Sc3InGa2N6 [C2/m] by PBEsol (remark: doubtful: it includes the strain energy of another functional's geometry) -> energy of mixing from ScInN2 and ScGaN2 in the P4/mmm structure 1.902 meV/atom